Computed values

CsCl-type caesium fluoride (space group Pm-3m, No. 221)
functional: r2SCAN meta-GGA
magnetic moment: 0.00 μB per atom

aluminium diboride (space group P6/mmm, No. 191)
functional: DFT (PBE)
magnetic moment: 0.00 μB per atom

Li3PtPb (space group R3m, No. 160)
functional: r2SCAN meta-GGA
magnetic moment: 0.00 μB per atom

Ca2Ir3Ga (space group R-3m, No. 166)
functional: r2SCAN meta-GGA
magnetic moment: 0.00 μB per atom

LaTeCl (space group P4/nmm, No. 129)
functional: DFT (PBE)
magnetic moment: 0.00 μB per atom

RhSn4 (space group P4/mmm, No. 123)
functional: r2SCAN meta-GGA
magnetic moment: 0.00 μB per atom

LiNbN2 (space group P2/m, No. 10)
functional: r²SCAN+rVV10
magnetic moment: 0.00 μB per atom

aluminium orthoborate (space group Pbca, No. 61)
functional: r²SCAN0
magnetic moment: 0.00 μB per atom

RbKGe2Cl6 (space group Pm, No. 6)
functional: r²SCAN+rVV10
magnetic moment: 0.00 μB per atom

BPS3 (space group P2_12_12_1, No. 19)
functional: r²SCAN+rVV10
magnetic moment: 0.00 μB per atom

Ba3As2S8 (space group C2/c, No. 15)
functional: r2SCAN meta-GGA
magnetic moment: 0.00 μB per atom

Li5Cu3S4 (space group P-42m, No. 111)
functional: r²SCANh
magnetic moment: 0.00 μB per atom

V3AsN (space group Cmcm, No. 63)
functional: DFT (PBE)
magnetic moment: 0.00 μB per atom

TaNiSi (space group Pnma, No. 62)
functional: r2SCAN meta-GGA
magnetic moment: 0.00 μB per atom

SrNi2B2C (space group I4/mmm, No. 139)
functional: DFT (PBE)
magnetic moment: 0.00 μB per atom

Cs2NaCoI6 (space group Fm-3m, No. 225)
functional: r2SCAN meta-GGA
magnetic moment: 0.00 μB per atom